Computed values

bixbyite In2O3 in Ia-3, vacancy of In, charge 0, spin 1/2, on the In site with 6 O at a mean 2.19 Å, about C2 symmetry, nucleus: In with 6 O at 2.13 to 2.47 Å, 2.47 Å from the atom with the most spin, mean of 2 alike by DD-PBE0 on HSE06 geometries (remark: the isotropic part lacks core polarization) => ¹¹⁵In isotropic hyperfine constant -30.9 MHz, anisotropic ¹¹⁵In hyperfine interaction constant b (A∥ = a + 2b) 0.63 MHz
InGaZnO$_4$ in P2/m, nearest-neighbor Sn$_\text{Ga}$–v$_\text{Zn}$ pair, Ga and Zn ordered in rows, charge 0, spin 1/2, about C1 symmetry, nucleus: In with 6 O at 2.13 to 2.21 Å, 2.2 Å from the atom with the most spin by r2SCAN on HSE06 geometries (remark: this charge is never the stable one; the isotropic part lacks core polarization) => ¹¹⁵In isotropic hyperfine constant -131 MHz, anisotropic ¹¹⁵In hyperfine interaction constant b (A∥ = a + 2b) -1.23 MHz